First-principles data

Task: estimate the PBE+U+D3 result for CuAsC$_{2}$O$_{6}$ [No. 148].
Answer: calculated bandgap energy 1.38 eV

Task: estimate the DFT (PBEsol) result for Li$_{2}$AgSbO$_{4}$ [No. 187].
Answer: DOS within ~0.2 eV of E$_{F}$ 0.236 states/eV per atom